formula	space group	case	method	remark	result
SnHgSe₂	Cm, no. 8	-	DFT-r2SCAN	-	calculated band-gap energy 0.00 eV
ZrNbNi₁₂Sb₂	I4/mmm, no. 139	-	DFT-r2SCAN	-	electronic density of states near the Fermi level (within about 0.4 eV) 0.568 states/eV per atom; VRH shear modulus G 80.92 GPa; isotropic Young's modulus in the Voigt–Reuss–Hill (VRH) scheme 213.1 GPa; second-order elastic constant C11 267.2 GPa; second-order elastic constant C12 158.3 GPa; second-order elastic constant C13 152.4 GPa
V₆MoFe	P4/mmm, no. 123	under biaxial strain of +0.8% in the (001) plane	DFT-r2SCAN	-	strain along the (001) plane normal -0.692 %
ZrTi₂Zn₃	P4/mmm, no. 123	-	DFT-PBEsol	-	cell volume per atom 15.8 A^3/atom
MgSc₂SnO₆	P3̄m1, no. 164	-	MACE-MPA-0+D3(BJ) (machine-learned potential)	without LO-TO splitting	highest phonon wavenumber at q = 0 (without LO–TO splitting) 830 cm⁻¹
MnPd₂PtNi₄	P4/mmm, no. 123	-	DFT-HSE06	-	electronic density of states near the Fermi level (within about 0.2 eV) 0.281 states/eV per atom; degree of spin polarisation around EF -8.66 %; highest spin moment of any atom 4.142 μ_B
C₂₆H₈Br₂F₁₄N₂O₄	P1̄, no. 2	under 0.5 GPa pressure	rVV10	doubtful	hole effective mass (harmonic mean over directions) 4.728 m_e
CdMg₇S₆Se₂	P3m1, no. 156	-	DFT-r2SCAN	-	calculated band-gap energy 2.93 eV